Q: What does ωB97M-V//ωB97X-D3(BJ) give for gaseous GaMe3(thf) (name: trimethyl(tetrahydrofuran)gallium)?
A: The C 2p AO contribution to the ionized MO (vertical ionization) is 74 %, the Ga 4p AO contribution to the ionized MO (vertical ionization) is 10 %, the H 1s AO contribution to the ionized MO (vertical ionization) is 6 %, the C 2s AO contribution to the ionized MO (vertical ionization) is 5 % and the hole-orbital RMS radius (vertical ionisation) is 2.0 Å.

Q: What does ωB97M-V//ωB97X-D3(BJ) give for gaseous LaCl2(OSiMe3) (name: dichloro(trimethylsiloxo)lanthanum)?
A: The C 2p AO contribution to the ionized MO (vertical ionization) is 46 %, the O 2p AO contribution to the ionized MO (vertical ionization) is 32 %, the Si 3p AO contribution to the ionized MO (vertical ionization) is 5 %, the H 1s AO contribution to the ionized MO (vertical ionization) is 4 %, the Cl 3p AO contribution to the ionized MO (vertical ionization) is 4 % and the hole-orbital RMS radius (vertical ionisation) is 2.2 Å.

Task: estimate the ωB97M-V//ωB97X-D3(BJ) result for gaseous PtCpMe3 (name: (cyclopentadienyl)trimethylplatinum).
Answer: C 2p AO contribution to the ionized MO (vertical ionization) 69 %, Pt 5d AO contribution to the ionized MO (vertical ionization) 24 % and hole-orbital RMS radius (vertical ionisation) 2.1 Å